r²SCAN+rVV10+SOC gives LaIrSb (space group I41md) (remark: doubtful: it includes the strain energy of another functional's geometry) an energy of formation of -0.94 eV per atom.
SOGGA11 gives Rb2CaCd2Te4 (space group C2/m) an energy of formation of -0.99 eV per atom.
PBEsol+DMFT predicts that full-Heusler Co2FeAl (ε_[111] = +0.75%, uniaxial) has a calculated band gap of 0.00 eV.
DFT-HSE06 gives Li2TlGaTe4 (space group I-4) (ε_[001] = +2%, uniaxial) a calculated smallest direct gap of 1.705 eV.
r²SCAN+D3(BJ)+SOC predicts that ordered Hg0.25Cd0.75O (space group Pmmm) has a volume of 13.2 Å³ per atom.
DFT-r2SCAN predicts that ZnAl2HfO6 (space group R3) has a hole mass (harmonic mean over directions) of 1.869 m_e.
DFT-r2SCAN gives Ti2GeO (space group R-3m) an energy of formation of -1.45 eV per atom.
PET-OMat-S+D3(BJ) (machine-learned potential) gives Te2As2S (space group R-3m) an energy of formation of -0.09 eV per atom.
DFT-PBEsol gives BaSrZn2Si2 (space group P-3m1) a lowest optical phonon at the zone centre (negative if imaginary) of 77.09 cm⁻¹.
DFT-PBEsol predicts that Al3GaC2O2 (space group Fmm2) (remark: doubtful) has a static permittivity of 12.8.
HISS predicts that BaSrSnS4 (space group Ama2) has a hole mass (harmonic mean over directions) of 0.746 m_e and an energy of mixing from Sr2SnS4 and Ba2SnS4 in the Ama2 structure of -3.810 meV/atom.
DFT-HSE06 predicts that TiWPtAl3 (space group Amm2) (-3% strain along the [010] axis, no transverse cell relaxation) has a density of states within about 0.2 eV of the Fermi level of 0.187 states/eV per atom, an energy relative to the unstrained cell of 11.35 meV/atom and a uniaxial stress, positive in tension of -8.473 GPa.